DFT results

rev-vdW-DF2//r2SCAN+rVV10 predicts that the reaction O-H* + AlCl3 → O-AlCl2* + HCl (first ligand exchange) on monoclinic ZrO2(-111) hydroxylated to 4.5 bridging OH/nm² (1.33 nm² supercell) (remark: r2SCAN+rVV10 missed its lab check on barriers; no saddle was found) has a barrier height ΔE‡ referenced to the adsorbed reactant state of 1.41 eV.

rev-vdW-DF2//r2SCAN+rVV10 gives the ligand transfer F* + CF3COOH → CF3COO* + HF, which hands CF3COO to a top Si atom (originally bonded to 3 O and 1 F) on α-cristobalite SiO2(101) with 4.9 F atoms per nm² (1.63 nm² surface cell) (remark: r2SCAN+rVV10 missed its lab check on barriers) an intrinsic barrier from the adsorbed state of 1.18 eV, an E_TS relative to the separated reactants of 0.78 eV, a reverse activation barrier relative to the adsorbed products of 0.03 eV and an overall energy barrier, desorption included (largest energy rise from any state to any later state) of 1.18 eV.

r2SCAN+rVV10 gives the reaction (O)2InMe* + H2O → (O)2In(OH)* + CH4 (co-reactant's ligand exchange; following O-H* + InMe3 → O-InMe2* + CH4 and then O-H* + O-InMe2* → (O)2InMe* + CH4; the grafted In is bonded to three O of the surface) on bixbyite-structure In2O3(111) surface hydroxylated with 3.4 bridge-bonded OH per nm² (1.78 nm² surface cell) (remark: this method missed its lab check on barriers; the barrier may be largely the molecule's release from another site) a forward reaction barrier from the adsorbed state of 1.89 eV, a TS energy vs. separated reactants of 0.90 eV and an E_a,rev (from adsorbed products) of 1.36 eV.

rev-vdW-DF2//r2SCAN+rVV10 gives the reaction O-SiH2(NEt2)* + H2O → O-SiH2(OH)* + HNEt2 (co-reactant's ligand exchange; following O-H* + SiH2(NEt2)2 → O-SiH2(NEt2)* + HNEt2; the grafted Si is bonded to one O of the surface) on hydroxylated Al2O3(0001) of the α phase, with 15.3 bridging OH groups per nm² (1.37 nm² supercell) (remark: r2SCAN+rVV10 missed its lab check on barriers; a higher saddle may lie on the way) a barrier height ΔE‡ referenced to the adsorbed reactant state of 1.75 eV, an energy of the transition state with respect to the infinitely separated reactants of 1.11 eV and an activation barrier for the reverse reaction, starting from the adsorbed products of 1.96 eV.